## K substituting for W in amorphous W36Si14N50, mean of the per-site values
RPBE on r2SCAN geometries results
remark: not checked against measurements; a learned potential made the glass; the glass settled further at some sites; only 1 site gave a value; sites were chosen for an easy hop of the host's atom
migration barrier into a neighboring W vacancy: 0.33 eV